Calculated properties

Calculations on Cu2 Te3 Ti1 (#20) with r2SCAN+rVV10 yield a calculated band gap E_g of 0.70 eV. With DD-r2SCANH with spin-orbit coupling, we obtain for Ge1 S4 Tl2 (#12) a calculated band gap E_g of 2.84 eV. With HSE06, we obtain for B2 O8 Sr1 Th2 (#166) a calculated band gap E_g of 4.95 eV. With HSE06, we obtain for Al1 Re1 Si1 (#129) a calculated band gap E_g of 1.03 eV. Calculations on B7 Cs1 F11 N7 Si1 Sn3 (#1) with HSE06 yield a calculated band gap E_g of 5.23 eV. Calculations on HfOS (hafnium oxysulfide) (#198) with r2SCAN+rVV10 yield a calculated band gap E_g of 3.25 eV. With DD-r2SCANH with spin-orbit coupling, we obtain for As4 Mg1 Si2 Zn1 (#82) a calculated band gap E_g of 1.89 eV. With HSE06, we obtain for In1 O6 Sb1 Si1 (#149) a calculated band gap E_g of 4.28 eV.